When a surface Al atom (bonded to 4 O, and to C of the adsorbate; 1.6 Å below the adsorbate-free surface's top heavy atom) beside intact adsorbed MgCp2 on OH-terminated amorphous Al₂O₃ (7.2 OH nm⁻²) (adsorbed at an areal density of 0.90/nm²) is calculated with PBEsol ΔSCF on r2SCAN+rVV10 geometries (remark: its lab check passed, but had no case like this; one small patch, and a learned potential made the glass; the surface is metastable, as it has a lower form; partly dissociated, with a bond stretched by over 18%; a bond of the surface opens), the E_B(Al 2p3/2) − E_B(substrate Al 2p3/2) is 0.14 eV.